Formula; Symmetry; expt.; Functional; Result
Nb₃Zr; Fm3̄m, cubic; -; r²SCAN; "mass per unit volume 8.07 g/cc; E_coh 6.15 eV per atom; electronic density of states at the Fermi level N(EF) 1.74 per eV per atom"
LuPaIr2; Pmc21; -; r²SCAN; "mass per unit volume 16.09 g/cc; E_coh 7.22 eV per atom; electronic density of states at the Fermi level N(EF) 0.665 per eV per atom"
Pt₃Si₂Y₂; Pbam, orthorhombic; -; r²SCAN; "mass per unit volume 11.00 g/cc; decomposition energy ΔEd (compound minus competing phases) -32 meV/atom; E_coh 6.24 eV per atom; electronic density of states at the Fermi level N(EF) 0.23 per eV per atom"
Ba₂H₆LiNa; Fm3̄m, cubic; -; r²SCAN; "mass per unit volume 3.71 g/cc; decomposition energy ΔEd (compound minus competing phases) 13 meV/atom; E_coh 2.62 eV per atom"
NaBO2; P21/c; NaBO2 (phase not stated): density 2.46 g/cm³ (298 K, hexagonal crystals); r²SCAN+rVV10; "mass per unit volume 2.71 g/cc; E_coh 5.71 eV per atom"
Ge₄Ir₃V; Pm, monoclinic; -; r²SCAN; "mass per unit volume 12.09 g/cc; E_coh 5.49 eV per atom; electronic density of states at the Fermi level N(EF) 0.39 per eV per atom"
SrLaFe2O6; R-3; -; r²SCAN; "mass per unit volume 6.18 g/cc; decomposition energy ΔEd (compound minus competing phases) -4 meV/atom; E_coh 5.76 eV per atom"
AsCaFeO₅; C2/c, monoclinic; -; r²SCAN; "mass per unit volume 4.30 g/cc; decomposition energy ΔEd (compound minus competing phases) 16 meV/atom; E_coh 5.05 eV per atom"